{"formula": "double perovskite strontium magnesium tungstate (001)", "sg": "I4/m, No. 87", "case": "terminated by half a plane of Sr2O2 over MgWO4, from the bulk band edges", "xc": "HSE06", "ionization energy [eV]": 4.9}
{"formula": "MnNaF4 (010)", "sg": "P21/c, No. 14", "case": "terminated by F over F, from the bulk band edges", "xc": "r²SCAN+U", "ionization energy [eV]": 7.3}
{"formula": "zinc metasilicate (100)", "sg": "Ibam, No. 72", "case": "terminated by half a plane of Zn over 2 O, from the bulk band edges", "xc": "HSE06", "ionization energy [eV]": 7.7}
{"formula": "AlCr3VS8", "sg": "R3m", "case": "(12-32) surface, ending in CrS2 (out of CrVS4) over CrS2 (out of Cr2S3) and Al, from the bulk band edges", "xc": "HSE06", "ionization energy [eV]": 6.5}
{"formula": "chalcopyrite beryllium silicon nitride (110)", "case": "terminated by BeSiN2 over BeSiN2, from the bulk band edges", "xc": "HSE06", "ionization energy [eV]": 7.7}
{"formula": "gadolinium titanate (111)", "sg": "C2/m, No. 12", "case": "terminated by O over GdO, from the bulk band edges", "xc": "r2SCAN", "ionization energy [eV]": 6.4}
{"formula": "ferrous hydroxychloride (11-1)", "sg": "C2/m, No. 12", "case": "terminated by O2H2 over 2 Fe, from the bulk band edges", "xc": "HSE06", "ionization energy [eV]": 5.1}
{"formula": "titania-B (010)", "case": "terminated by TiO2 over TiO2, from the bulk band edges", "xc": "HSE06", "ionization energy [eV]": 8.3, "measured": "TiO2 (phase not stated): ionisation energy 7.3 eV"}
{"formula": "ZnCu2SiTe2S2 (001)", "sg": "C2, No. 5", "case": "terminated by half a plane of Zn over Te, from the bulk band edges", "xc": "r2SCAN", "ionization energy [eV]": 5.0}
{"formula": "MoZnBa2O6 (100)", "sg": "Fm-3m, No. 225", "case": "terminated by ZnMoO4 over O, from the bulk band edges", "xc": "r2SCAN", "ionization energy [eV]": 7.0}
{"formula": "perovskite BaZrS3", "sg": "Pnma", "case": "(001) surface, ending in 2 S over S, from the bulk band edges", "xc": "HSE06", "ionization energy [eV]": 6.6}
{"formula": "SrZnSbF", "sg": "P4/nmm", "case": "(101) surface, ending in Sr over ZnF, from the bulk band edges", "xc": "HSE06", "ionization energy [eV]": 2.9}